{"formula": "monoclinic ordered PtGe0.5Si0.5", "sg": "P2_1/m, monoclinic", "case": "(010) facet, 3.7 Å film", "xc": "RPBE", "remark": "doubtful: it includes the strain energy of another functional's geometry", "surface energy [J/m²]": 0.84}
{"formula": "orthorhombic CoNiSi4", "sg": "Pmmn, orthorhombic", "case": "Si_Co^0 defect, 24-atom cell, from the pure elements", "xc": "LDA", "remark": "doubtful: it includes the strain energy of another functional's geometry", "formation energy [eV]": 3.66}
{"formula": "wurtzite silicon carbide", "xc": "HSEsol", "calculated smallest direct gap [eV]": 5.008, "lab value": "SiC (cubic, F-43m): smallest direct gap = 6.0 eV (300 K)"}
{"formula": "monoclinic CoPtNi", "sg": "P2/m, monoclinic", "case": "(001) facet, 12.8 Å film", "xc": "PBE", "calculated band gap [eV]": 0.00}
{"formula": "monoclinic Ti5NbN6", "sg": "C2/m, monoclinic", "case": "(100) facet, 9.0 Å film", "xc": "PBEsol", "density of states within about 0.2 eV of the Fermi level [states/eV per atom]": 0.439}
{"formula": "Pd4SiGe3", "sg": "Pm", "xc": "PET-MAD-S 1.6 (machine-learned potential)", "shear modulus (Hill average) [GPa]": 51.55, "Young's modulus (Hill average) [GPa]": 136.0, "highest zone-centre vibration of the computed cell [cm⁻¹]": 323.0, "energy of mixing from PdSi and PdGe in the Pnma structure [meV/atom]": 6.112, "Poisson's ratio (Hill average)": 0.319, "longitudinal speed of sound in a polycrystal [km/s]": 4.702}
{"formula": "rhombohedral ordered ZnSe0.2Te0.8", "sg": "R3m, rhombohedral", "case": "(11-20) facet, 6.4 Å film", "xc": "WC", "calculated band gap [eV]": 1.80}
{"formula": "InAlO3", "sg": "C2/m", "xc": "PBEsol", "formation energy [eV per atom]": -2.30}